Computed values

At the r2SCAN meta-GGA level, H at the Σ5 (001) twist grain boundary in fcc Rh (most stable site, one solute atom per 0.72 nm²) shows a shortest H-Rh distance from the solute of 1.78 Å, a q_Bader of the H solute of -0.12 e and a H solute Voronoi volume of 8.9 Å^3. According to r2SCAN meta-GGA, interstitial H at the coincidence interface of RhAl(110) with O-terminated α-quartz SiO2(0001) (most stable site, one solute atom per 1.25 nm², matched at 10:6 surface cells, rotated by 0°, SiO2 strained by 0.9% and -1.1%) (remark: an idealized interface, with no sites tried inside the SiO2; the partner has distorted) has a shortest H-Rh distance from the solute of 1.72 Å, a q_Bader of the H solute of -0.16 e and a H solute Voronoi volume of 12.8 Å^3. According to r2SCAN meta-GGA, H-segregated Rh(111)/TiN(001) coincidence interface (preferred site, area per solute 1.00 nm², surface cell ratio 16:11, relative rotation 4.3°, residual TiN strain 2.4% / -0.8%) (remark: an idealized interface, with no sites tried inside the TiN) has a shortest H-Rh distance from the solute of 1.89 Å, a q_Bader of the H solute of -0.12 e and a H solute Voronoi volume of 8.0 Å^3.